DFT results

crystal  case  functional  remark  result
Sb_6 on the (101) surface of α-cristobalite SiO2 bearing 4.9 F atoms per nm²  no chemical reaction with the support  r2SCAN+rVV10  this method missed its lab check; the flat form isn't level  energy of the heaped or upright form less the flat-lying form -2.00 eV
ligand dissociation AlH(N(CH3)3)* → AlH* + N(CH3)3* on the Al/Rh-terminated (110) facet of RhAl  -  rev-vdW-DF2  this method puts whole depositions too far uphill  ΔE of reaction with adsorbates at infinite separation 0.27 eV